DFT results

| Compound | Space group | Method | Remark | ΔH_f [eV per atom] |
|---|---|---|---|---|
| NbRhP | Pnma | BEEF-vdW | - | -0.89 |
| AgAuB2O4 | C2, monoclinic | BLYP+D3(BJ) | doubtful: it relaxed to a cell whose proportions differ from the given one's by over 8% | -1.51 |